Computed values

formula  space group  system  theory  remark  result
SnPtS4  P3m1  -3% biaxial strain in the (0001) plane, other dimensions held  r2SCAN+rVV10  -  CBM effective mass 0.52 m_e
MnSe  P-3m1  -1% biaxial strain in the (0001) plane  r2SCAN meta-GGA  -  magnetic moment 0.00 Bohr magnetons per atom
Fe3Pt2Ni  C2/m, #12  at 9 gigapascals  r2SCAN-L  -  near-Fermi-level density of states (DOS, window half-width ≈ 0.2 eV) 0.582 states/eV per atom; spin polarization ratio near the Fermi energy -52.78 %; maximum local spin moment 2.825 μ_B
SiTe2  I4/mcm, #140  at 3 gigapascals  HSE06 hybrid DFT  -  near-Fermi-level density of states (DOS, window half-width ≈ 0.2 eV) 0.217 states/eV per atom
Zn5SnSe4Te2  Pmm2, #25  -  DFT (PBEsol)  -  volume 21.4 Å^3/atom
PtCoSi4  R-3m  -  MACE-MPA-0 (machine-learned potential)  -  volume 14.6 Å^3/atom
CsMnI3  Pm-3m  -  r2SCAN meta-GGA  -  magnetic moment 0.00 Bohr magnetons per atom
ordered WS0.5Se1.5  P3m1, #156  -  HSE06+D3(BJ)  doubtful: it includes the strain energy of another functional's geometry  ΔE relative to the Imm2 configuration 2.779 meV/atom